Computed values

Y2TeS (space group R-3m)
functional: GGA-PBEsol
B_0: 82 GPa